Calculations on hexagonal ZrPtAl (#189) with PBEsol with spin–orbit coupling yield a plasma energy of 2.8 eV, a root mean square Fermi speed of 0.29 ×10⁶ m/s, a coupling weighted logarithmic mean phonon energy of 11 meV, a coupling weighted root mean square phonon energy of 15 meV, a lambda times mean square phonon energy of 140 meV² and a phonon energy below which half of lambda lies of 11 meV.
With r²SCAN, we obtain for melilite-type Ca₂BeSi₂O₇ (at T = 300 K) a frequency below which heat is carried (50%) of 77 cm-1 and a frequency below which heat is carried (90%) of 398 cm-1.
Calculations on monoclinic K₂Co₃V₂O₈(OH)₂ (#12) with r²SCAN+U yield a vibrational free energy (50 K) of 91 meV/atom, a vibrational free energy (100 K) of 90 meV/atom, a vibrational free energy (200 K) of 80 meV/atom, a vibrational free energy (298 K) of 64 meV/atom, a vibrational free energy (600 K) of -20 meV/atom and a vibrational free energy (1000 K) of -184 meV/atom.
Calculations on orthorhombic Cd₂ZnSe₃ (#44) (at T = 300 K) with r²SCAN+rVV10 yield a frequency below which heat is carried (50%) of 28 cm-1 and a frequency below which heat is carried (90%) of 73 cm-1.